Computed values

Task: estimate the r2SCAN+rVV10 with HSE06 band edges result for I-43d Bi4Ge3O12(100) on I-4 Cu2ZnSnS4(100).
Answer: hole barrier from Bi4Ge3O12 into Cu2ZnSnS4 -2.23 eV and electron barrier from Cu2ZnSnS4 into Bi4Ge3O12 1.02 eV

Task: estimate the r2SCAN+rVV10 with HSE06 band edges result for cubic Au(111) deposited on rhombohedral RbLuO2(0001) (remark: this method failed a lab check: a barrier's change between two metals on one substrate).
Answer: n-type Schottky barrier height 4.44 eV and p-type Schottky barrier height 0.734 eV

Q: What does r2SCAN+rVV10 give for cubic Cu(110) on rhombohedral CsGeI3(11-20), fit 2?
A: The d_min (film–substrate) is 2.46 Å and the interface dipole is -0.897 eV.

Q: What does r2SCAN+rVV10 give for cubic NdZn(100) on orthorhombic Bi2S3(100)?
A: The d_min (film–substrate) is 2.25 Å and the interface dipole is 0.0890 eV.

Q: What does DFT-r2SCAN give for Mg on InGaAs2(110)?
A: The interfacial energy is -0.802 J/m^2.

Q: What does r2SCAN+rVV10 give for cubic Na(110) on hexagonal Pr(0001)?
A: The work of interfacial separation is 0.936 J/m^2, the d_min (film–substrate) is 3.52 Å and the contact potential difference Φ(Na) − Φ(Pr) is -0.407 eV.

Task: estimate the r2SCAN+rVV10 result for cubic ThTe(100) on rhombohedral KNdS2(10-14).
Answer: d_min (film–substrate) 2.86 Å and interface dipole 1.42 eV

Q: What does r2SCAN+rVV10 with HSE06 band edges give for orthorhombic SrV2O6(100) on trigonal SnS2(0001)?
A: The hole barrier from SrV2O6 into SnS2 is -2.84 eV and the electron barrier from SnS2 into SrV2O6 is -0.922 eV.

Q: What does r2SCAN+rVV10 give for hexagonal Mg(0001) on cubic ThTe(110)?
A: The work of interfacial separation is 1.22 J/m^2, the d_min (film–substrate) is 3.02 Å and the contact potential difference Φ(Mg) − Φ(ThTe) is 1.24 eV.

Q: What does DFT-r2SCAN give for Ag2SiO3 in P212121?
A: The K_0 is 98 GPa.

Q: What does r2SCAN+rVV10 give for the Ni(111)/Hf-terminated orthorhombic perovskite-structured SrHfO3(101) interface?
A: The separation between the metal and substrate slabs is 2.15 Å.

Task: estimate the r2SCAN+rVV10 with HSE06 band edges result for a vertical W0.75Mo0.25S2/PtSTe heterostructure of monolayers.
Answer: electron barrier from PtSTe into W0.75Mo0.25S2 -0.106 eV